First-principles data

SevenNet-l3i5 (machine-learned potential) run on Ni₉GaAl₂ [P4/mmm, no. 123], +1% [100] uniaxial strain finished: ΔE vs. the undeformed cell = 0.411 meV atom⁻¹, uniaxial tensile stress (negative in compression) = 1.177 GPa
SCAN run on Hf₂AgCd [P4mm, no. 99], ε_biax = +3% in the (001) plane finished: average volume per atom = 20 Å3/atom
LDA run on KTlI₂ [P3̄m1, no. 164] (remark: without LO-TO splitting) finished: highest-frequency Γ mode without LO–TO splitting = 126 1/cm
LDA run on MgCdZnTe₃ [P3m1, no. 156] finished: E_f = -0.5 eV/atom